Computed values

Task: estimate the r2SCAN meta-GGA result for a sheet of CrSBr (-1.2% uniaxial strain in its plane, at right angles to a shortest lattice vector).
Answer: electron affinity 5.5 eV

Task: estimate the DFT (PBE) result for a sheet of Ga2SeS (ε_biax = +1% in plane).
Answer: electron affinity 4.1 eV

Task: estimate the DFT (PBEsol) result for a sheet of HfPtSSe3 (ε_biax = +2% in plane) (remark: doubtful).
Answer: electron affinity 4.9 eV

Task: estimate the DFT-LDA result for a sheet of SnSSe (remark: doubtful).
Answer: electron affinity 5.6 eV

Q: What does HSE06 hybrid DFT give for a sheet of Hf3TiSe8 (uniaxial ΔL/L0 = +0.5% along the in-plane direction orthogonal to a shortest lattice vector)?
A: The electron affinity is 5.0 eV.

Task: estimate the AM05 result for a sheet of BiSbS3.
Answer: electron affinity 5.0 eV

Q: What does revTPSS give for a sheet of CdCl2?
A: The electron affinity is 3.9 eV.

Q: What does DFT (PBEsol) give for a sheet of ZrSSe (ε_biax = -0.8% in plane)?
A: The electron affinity is 5.2 eV.

Q: What does r²SCAN+D3(BJ) give for a sheet of InGa5Te6 (ε_biax = +2.4% in plane)?
A: The electron affinity is 3.7 eV.

Task: estimate the r²SCAN+D4 result for a sheet of AlIn4GaTe6 (remark: doubtful).
Answer: electron affinity 3.8 eV

Task: estimate the DFT (PBEsol) result for a sheet of ZnSnO2.
Answer: electron affinity 2.6 eV

Task: estimate the PBE+D3(BJ)+SOC result for a sheet of InS (indium monosulfide) (-2.4% uniaxial strain along the shortest lattice vector).
Answer: electron affinity 4.3 eV

Q: What does DFT (PBEsol) give for a sheet of SnHgSeTe (ε_biax = +0.75% in plane) (remark: doubtful)?
A: The electron affinity is 4.6 eV.

Task: estimate the DFT (PBE) result for a sheet of Zr2SnPtSe8 (uniaxial Δa/a0 = +1.6% at fixed transverse dimensions, with a the shortest lattice vector).
Answer: electron affinity 5.1 eV

Q: What does DFT (PBE) give for a sheet of MoS2 (molybdenum disulfide) (ε_biax = +2% in plane)?
A: The electron affinity is 4.6 eV.

Q: What does DFT (PBEsol) give for a sheet of SnGePCl (+1.5% biaxial strain in its plane)?
A: The electron affinity is 4.4 eV.

Q: What does DFT (PBEsol) give for a sheet of SnSe (tin selenide) (lattice parameters set to GeSe values)?
A: The electron affinity is 3.2 eV.

Task: estimate the WC result for a sheet of ZrS2 (zirconium disulfide).
Answer: electron affinity 5.3 eV

Q: What does DFT (PBEsol) give for a sheet of PbFI (ε_biax = -0.75% in plane)?
A: The electron affinity is 4.2 eV.

Task: estimate the LAK result for a sheet of In2GaSe2S (+1.5% uniaxial strain along the shortest lattice vector) (remark: doubtful).
Answer: electron affinity 4.1 eV

Q: What does r2SCAN meta-GGA give for a sheet of HfSnS4?
A: The electron affinity is 6.2 eV.

Q: What does r2SCAN meta-GGA give for a sheet of HfSe2 (hafnium diselenide) (ε_biax = +1.6% in plane)?
A: The electron affinity is 4.9 eV.

Task: estimate the HSE06@PBE result for a sheet of In3GaSe3S.
Answer: electron affinity 3.8 eV

Q: What does LAK give for a sheet of GeBi2STe3 (remark: doubtful)?
A: The electron affinity is 4.6 eV.